Calculated properties

GeSc2Se2S2 in Imm2
functional: DFT-LDA
remark: doubtful: it includes the strain energy of another functional's geometry
energy of mixing from GeSc2Se4 and GeSc2S4 in the I-4m2 structure: 14.34 meV/atom